Computed values

Q: What does r2SCAN, harmonic give for cubic Sc₆Ti₂N₇ (space group Fm3̄m) (element: Ti)?
A: The 1D u_rms(Ti) at 298 K (r2SCAN) is 0.068 Å.